Simulation summary

The neutral Va_As defect in In2AsP [No. 115] (supercell of 32 atoms) was studied in r2SCAN meta-GGA (remark: doubtful: the moment doesn't fit the electron count, so bands are partly filled on this k-mesh), where its net spin moment of the cell equals 0.862 μB and its largest spin moment on one atom equals 0.030 μB.
The neutral N_C defect in Hf2Zr2CN3 [No. 187] (supercell of 32 atoms) was studied in RPBE, where its density of states within about 0.4 eV of the Fermi level equals 0.271 states/eV per atom.
Within r2SCAN+D3(BJ), InGa3Se4 [No. 11] is found to have a mean spacing of the layers of 8.170 Å.
Within r2SCAN+D4, a (10-10) slab of lonsdaleite (carbon) (slab thickness 8.7 Å, H-passivated) is found to have an electron affinity of 0.5 eV.